Zr2CrPt (P4/mmm); r2SCAN; average volume per atom 18 Å³ per atom
ScUSe3 (Cmcm); r2SCAN; Sc-site Vzz -1.12 ×10²¹ V/m²; (Vxx − Vyy)/Vzz at the Sc site 0.12; absolute value of eQV_zz/h at the scandium nucleus 5.98 MHz; maximum scandium nuclear quadrupole resonance (NQR) frequency 1.28 MHz
CaCuPuS3 (Cmcm); r2SCAN; effective mass of electrons 5.60 m_0
Ba2In2Sn3 (C2/m); r2SCAN; spectral reflectance R(λ) at 450 nm 59 %; spectral reflectance R(λ) at 550 nm 57 %; spectral reflectance R(λ) at 633 nm 59 %; spectral reflectance R(λ) at 650 nm 59 %
KCuCrF6 (Pnma); r²SCAN+U; largest magnetic moment from the spin density integrated over an atomic sphere 2.39 μB; energy difference E_non-AM − EAM between the most stable non-altermagnetic and altermagnetic orders -4.4 meV per magnetic atom
La2TiIr4Ge3 (P-4m2); r2SCAN; density of states at the Fermi level with spin-orbit coupling 0.49 per eV per atom
Rb4Ac3PuS8 (R-3m); r²SCAN+rVV10; opposite-spin valence band edge below the VBM 1.49 eV; width of the fully spin-polarized energy window above the CBM 0.70 eV
Sn(BF4)I (C2/m); HSE06; theoretical bandgap energy 4.1 eV
K3Bi2(PO4)3 (C2/c); r2SCAN; 3p-projected electron count per P site in the occupied bands 1.1; normalized first moment of the occupied P 3p projected density of states about the VBM -4.95 eV; 2p-projected electron count per O site in the occupied bands 5.1; normalized first moment of the occupied O 2p projected density of states about the VBM -2.73 eV
Sr5Ga2Al3Sn (P-6m2); r2SCAN (remark: metallic, and in good metals electrons carry most of the heat); Pugh's ductility index (B/G) 1.51; speed of sound (longitudinal) 4.26 km/s; shear sound velocity 2.53 km/s; average sound speed v_avg 2.80 km/s; Debye temp. 274 K; amorphous limit of the lattice thermal conductivity 0.56 W/(m·K)
Ca3Cu2Ga4 (C2/m); r2SCAN; average volume per atom 20 Å³ per atom
Pt5InSi (P4/mmm); r2SCAN; In-site Vzz 1.33 ×10²¹ V/m²; (Vxx − Vyy)/Vzz at the In site 0.00; absolute value of eQV_zz/h at the indium nucleus 24.8 MHz; maximum indium nuclear quadrupole resonance (NQR) frequency 4.14 MHz; Si-site Vzz 0.49 ×10²¹ V/m²; (Vxx − Vyy)/Vzz at the Si site 0.00